DFT results

PBEsol on rescaled r2SCAN geometries predicts that the Mg-C pair (Mg on Cu's site and interstitial C) in Cu in Fm-3m (108-site supercell, 3.03 Å apart, sharing 3 host neighbours, C beside 6 Cu) (remark: not checked against measurements) has a binding energy (positive if they attract) of 0.143 eV.